{"compound": "orthorhombic Ge2Mg2NiPd", "space_group": "Ibam, No. 72", "method": "DFT (r2SCAN)", "electric field gradient Vzz at Mg [×10²¹ V/m²]": -1.06, "asymmetry parameter of the electric field gradient at Mg": 0.05, "magnitude of CQ(Mg) [MHz]": 5.11, "frequency of the uppermost Mg NQR line [MHz]": 1.53, "electric field gradient Vzz at Ni [×10²¹ V/m²]": 1.00, "asymmetry parameter of the electric field gradient at Ni": 0.50}
{"compound": "monoclinic AgPuRbS3", "space_group": "P21/m, No. 11", "method": "r2SCAN+rVV10 shifted to the HSE06 gap", "n at 589 nm along the indicatrix axis 17° from the crystallographic c axis": 2.34, "index of refraction at 35° to the a-axis for a wavelength of 589 nm": 2.65, "b-axis refractive index at 589 nm": 2.70}
{"compound": "tetragonal CuRu2Zn9", "space_group": "P4/mmm, No. 123", "method": "DFT (r2SCAN)", "ρλ figure of merit along the worst transport axis [×10⁻¹⁶ Ω m²]": 32.2}
{"compound": "cubic CoInPdSc", "space_group": "F-43m, No. 216", "method": "DFT (r2SCAN)", "number of 5s electrons per indium atom in filled states": 1.2, "barycentre of the filled part of the In 5s band referenced to the Fermi energy [eV]": -6.37, "number of 5p electrons per indium atom in filled states": 2.7, "barycentre of the filled part of the In 5p band referenced to the Fermi energy [eV]": -2.87}
{"compound": "monoclinic In2Ni8Sb", "space_group": "C2/m, No. 12", "method": "DFT (r2SCAN)", "ωp [eV]": 4.35, "Fermi velocity vF (rms) [×10⁵ m/s]": 3.34, "λ × ρ0 [×10⁻¹⁶ Ω m²]": 9.43, "smallest intraband plasma frequency [eV]": 4.13, "Drude plasma energy (maximum over directions) [eV]": 4.65, "product of bulk resistivity and mean free path (ρ0λ) along the optimal axis [×10⁻¹⁶ Ω m²]": 8.79}
{"compound": "tetragonal Ba2O2Sb3Sr5", "space_group": "I4/mmm, No. 139", "method": "r2SCAN+rVV10", "remark": "metallic, and in good metals electrons carry most of the heat", "bulk/shear modulus ratio": 1.77, "longitudinal wave speed cL [km/s]": 3.87, "transverse wave speed cT [km/s]": 2.20, "average elastic wave velocity vm [km/s]": 2.44, "θ_Debye [K]": 234, "κ_min [W m⁻¹ K⁻¹]": 0.47}
{"compound": "tetragonal Ba2KO10Ta3", "space_group": "P4/mmm, No. 123", "method": "DFT (r2SCAN)", "magnitude of CQ(Ba) [MHz]": 18.7, "frequency of the uppermost Ba NQR line [MHz]": 9.33}
{"compound": "tetragonal Ir4NiRh4", "space_group": "I4/mmm, No. 139", "method": "DFT (r2SCAN)", "C11 [GPa]": 571, "C12 [GPa]": 154, "C13 [GPa]": 218, "C33 [GPa]": 478, "C44 [GPa]": 214, "C66 [GPa]": 131}
{"compound": "monoclinic Te3Y2", "space_group": "P21/m, No. 11", "method": "r2SCAN+rVV10", "cell volume per atom [A^3/atom]": 35}
{"compound": "tetragonal O6Rh2Sb", "space_group": "P42/mnm, No. 136", "method": "DFT (r2SCAN)", "Rh-projected spin moment magnitude from a calculation with spin-orbit coupling [μ_B]": 0.26, "total spin moment M_spin with spin–orbit coupling (SOC) [μB per formula unit]": 0.98}
{"compound": "tetragonal F2HgI2Rb2", "space_group": "I4/mmm, No. 139", "method": "r2SCAN+rVV10", "electron DOS mass mde [mₑ]": 0.50, "300 K effective density of conduction-band states NC [cm⁻³]": 8.8e+18, "spacing of the two lowest CBs [eV]": 3.67, "hole effective mass [mₑ]": 3.2, "hole density-of-states effective mass [mₑ]": 6.4, "effective density of states at the valence band edge at 300 K [cm⁻³]": 4.1e+20}
{"compound": "monoclinic CrO6SeSr", "space_group": "C2, No. 5", "method": "DFT (r2SCAN)", "average Bader volume per Sr atom [Å^3]": 17.5, "average Bader volume per Cr atom [Å^3]": 6.8, "average Bader volume per Se atom [Å^3]": 6.4, "average Bader volume per O atom [Å^3]": 13.9}
{"compound": "triclinic I2NbS2", "space_group": "P-1, No. 2", "method": "r2SCAN+rVV10", "electron effective mass along an axis tilted 4 degrees from [110] [mₑ]": 0.72, "electron effective mass along an axis tilted 3 degrees from [1−10] [mₑ]": 1.1, "electron effective mass at 3° from the normal to the ab plane [mₑ]": 11}
{"compound": "orthorhombic Fe2Pd5Zn", "space_group": "Pbam, No. 55", "method": "DFT (r2SCAN)", "cell volume per atom [A^3/atom]": 14}
{"compound": "rhombohedral GaPdRu2Sc4", "space_group": "R-3m, No. 166", "method": "DFT (r2SCAN)", "3d-projected local density of states at the Fermi level per eV per scandium atom": 0.28, "4d-projected local density of states at the Fermi level per eV per ruthenium atom": 0.26, "4d-projected local density of states at the Fermi level per eV per palladium atom": 0.13, "4s-projected local density of states at the Fermi level per eV per gallium atom": 0.036, "4p-projected local density of states at the Fermi level per eV per gallium atom": 0.38}
{"compound": "monoclinic HLi3O4Po", "space_group": "P21/m, No. 11", "method": "DFT (r2SCAN)", "band gap Eg neglecting spin-orbit coupling (r2SCAN) [eV]": 3.97}
{"compound": "orthorhombic Fe14IrV", "space_group": "Cmmm, No. 65", "method": "DFT (r2SCAN)", "V-projected spin moment magnitude from a calculation with spin-orbit coupling [μ_B]": 1.92, "Fe-projected spin moment magnitude from a calculation with spin-orbit coupling [μ_B]": 2.78, "Ir-projected spin moment magnitude from a calculation with spin-orbit coupling [μ_B]": 0.67, "total spin moment M_spin with spin–orbit coupling (SOC) [μB per formula unit]": 35.35}
{"compound": "tetragonal FNSr2", "space_group": "I41/amd, No. 141", "method": "DFT (r2SCAN)", "me* in the ab plane [mₑ]": 0.39, "c-axis electron effective mass [mₑ]": 0.26}
{"compound": "IrZn4", "space_group": "I4/m", "method": "DFT (r2SCAN)", "ρλ figure of merit along the worst transport axis [×10⁻¹⁶ Ω m²]": 13.6}
{"compound": "LuIrGe", "space_group": "Pnma", "method": "DFT (r2SCAN)", "C11 [GPa]": 242, "C12 [GPa]": 77.0, "C13 [GPa]": 114, "C22 [GPa]": 257, "C23 [GPa]": 144, "C33 [GPa]": 254}
{"compound": "monoclinic Rh2Y2Zr3", "space_group": "C2/m, No. 12", "method": "DFT (r2SCAN)", "closest Zr–Rh contact distance [angstrom]": 2.65, "closest Y–Rh contact distance [angstrom]": 3.09}
{"compound": "orthorhombic AlCaFe2", "space_group": "Pmma, No. 51", "method": "DFT (r2SCAN)", "computed bandgap [eV]": 0.0}
{"compound": "triclinic BiMnNbO5", "space_group": "P-1, No. 2", "method": "r2SCAN+U", "mh at 10° to the (100) plane normal [mₑ]": 19, "hole mass mh at 9 degrees from [011] [mₑ]": 23}
{"compound": "orthorhombic Cd2CuF8Na", "space_group": "Cmmm, No. 65", "method": "DFT (r2SCAN)", "cell volume per atom [A^3/atom]": 14}